[r2SCAN+rVV10] RuAl(110) with 9.0 F per nm² on its terrace, etch step *RuF4 + *F → RuF5(g) (the Ru is an adatom, and takes F from the terrace), 1.00 nm² cell (remark: other bonds change too; r2SCAN+rVV10's magnetism here may be an artefact): Ru-F separation at the saddle point (bond formed in the reaction) = 2.40 Å, interatomic Al-F distance in the activated complex (bond cleaved by the reaction) = 1.73 Å, interatomic Ru-F distance in the activated complex (bond cleaved by the reaction) = 3.81 Å, lower bound on the imaginary frequency of the first-order saddle point = 91 1/cm